(010) ordered Sc0.75In0.25N surface (P21/m), d_slab = 4.9 Å; PBE; specific surface energy 2.45 J/m2